DFT results

Formula, Symmetry, System, Functional, Remark, Result
Cr2B (dichromium boride), I4/mcm, "(101) surface, Cr termination above B", DFT-r2SCAN, -, directionally averaged tensile surface stress 2.3 N/m
Ga4As3P(100) slab, P-43m, a half-occupied layer of As termination above 2 Ga, DFT-r2SCAN, -, directionally averaged tensile surface stress 0.9 N/m
skippenite (Bi2TeSe2), R-3m, native Te interstitial, DFT-HSE06, further charges may be stable, (4+/0) CTL above the VBM 0.64 eV; (4+/0) CTL below the CBM 0.55 eV
InNbO4, C2/m, "Dy on In's site, in the growth that favours it most", r2SCAN with HSE06 band edges, further charges may be stable, ΔHf (EF = E_VBM + Eg/2) 0.96 eV
HgInAsSe, R3m, "interstitial H, in the growth that favours it most", r2SCAN+rVV10 with HSE06 band edges, -, ΔHf (EF = E_VBM + Eg/2) 0.98 eV
Mg2CdS3, Fdd2, "Cd on S's site, site 16b at 0.0 0.25 0.37", DD-RSH-CAM, further charges may be stable, (2+/+) CTL above the VBM 3.02 eV; (2+/+) CTL below the CBM 1.45 eV; (+/0) CTL above the VBM 3.37 eV; (+/0) CTL below the CBM 1.10 eV; (0/-) CTL above the VBM 4.28 eV; (0/-) CTL below the CBM 0.19 eV
GaMgF5(001) slab, C222_1, "a half-occupied layer of F termination above F, from the bulk band edges", DFT-HSE06, -, VBM depth below vacuum 12.0 eV
Ca4ZnSn2, R-3m, "(10-11) surface, ending in Ca over Sn, Ca and Zn", DFT-r2SCAN, -, surface formation energy 0.8 J/m2
IrNiSr2Ge2, Ibam, -, r2SCAN+rVV10, -, energy per unit area required to peel a layer from the bulk 55.3 meV/Å²; exfoliation energy 152 meV per atom; Fermi-level DOS of the isolated layer 0.80 per eV per atom; monolayer work function 2.72 eV; vertical distance between the top and bottom atoms of a layer 5.23 Å
Bi5O7(NO3), P21/c, "Bi vacancy, site 4e at 0.3 0.56 0.41", r2SCAN with HSE06 band edges, -, (-/3-) CTL above the VBM 1.88 eV; (-/3-) CTL below the CBM 2.03 eV
GaMnV6(111) slab, Pm-3, a half-occupied layer of Ga termination above 3 V, DFT-r2SCAN, -, displacement of surface gallium atoms away from the middle of the slab -0.01 Å
Zr3YN4(110) slab, Cmmm, a half-occupied layer of YZr termination above 2 N, DFT-r2SCAN, -, surface formation energy 2.5 J/m2
AlNb0.1Ta0.9O4, C2/m, randomly mixed alloy, DFT-r2SCAN, -, mixing enthalpy 0.1 meV per atom; interaction parameter Ω 0.006 eV per shared site; ρ 6.20 g/cm^3; (V − V_Vegard)/V_Vegard 0.0 %
HgAg2GeTe2S2, C2, "N replacing Te, in the growth that favours it most", r2SCAN+rVV10 with HSE06 band edges, -, ΔHf (EF = E_VBM + Eg/2) 3.19 eV
Ga2Fe3(0001) slab, R-3m, a half-occupied layer of Fe termination above Ga, DFT-r2SCAN, -, displacement of surface iron atoms away from the middle of the slab -0.51 Å
MnMo2F12, P-1, -, DFT-HSE06, -, theoretical band gap of the monolayer 2.38 eV
double perovskite Ca2NaIO6, -, interstitial H, r2SCAN with HSE06 band edges, further charges may be stable, "E_ZPL (hole capture, initial charge -1) 3.35 eV; Franck–Condon relaxation energy on hole trapping by the -1 charge state 1.32 eV; peak emission energy Eem for hole capture at charge -1 (if radiative) 2.03 eV; emission bandwidth at 300 K for hole capture by a center of charge -1 0.71 eV"
orthorhombic distrontium silicide, Pnma, "Al replacing Si, in the growth that favours it most", r2SCAN with HSE06 band edges, -, ΔEf(q = +1) with the Fermi energy at the VBM 0.27 eV; ΔEf(q = 0) with the Fermi energy at the VBM 0.48 eV; ΔEf(q = -1) with the Fermi energy at the VBM 1.08 eV
NbBi3O7(001) slab, C222_1, "Bi2O3 termination above O, from the bulk band edges", DFT-HSE06, -, E_vac − E_CBM 2.1 eV
VBa2N3, Cmce, native vanadium interstitial, r2SCAN with HSE06 band edges, further charges may be stable, (5+/3+) CTL above the VBM 0.88 eV; (5+/3+) CTL below the CBM 1.52 eV; (3+/2+) CTL above the VBM 1.23 eV; (3+/2+) CTL below the CBM 1.17 eV
ThSrBr6, Pmma, "Th-on-Sr antisite, in the growth that favours it most", r2SCAN+rVV10 with HSE06 band edges, further charges may be stable, ΔHf (EF = E_VBM + Eg/2) -2.51 eV
YCuOSe, P4/nmm, Y on Cu's site, r2SCAN with HSE06 band edges, -, (2+/+) CTL above the VBM 1.34 eV; (2+/+) CTL below the CBM 1.09 eV; (+/0) CTL above the VBM 1.59 eV; (+/0) CTL below the CBM 0.84 eV; (0/-) CTL above the VBM 2.02 eV; (0/-) CTL below the CBM 0.41 eV
NbSe2Cl2, P-1, missing Nb atom, r2SCAN+rVV10 with HSE06 band edges, further charges may be stable, (-/2-) CTL above the VBM 1.59 eV; (-/2-) CTL below the CBM 0.28 eV
Cs2CrO4, Pnma, "(101) surface, ending in 2 O over Cs, from the bulk band edges", DFT-HSE06, -, VBM depth below vacuum 6.8 eV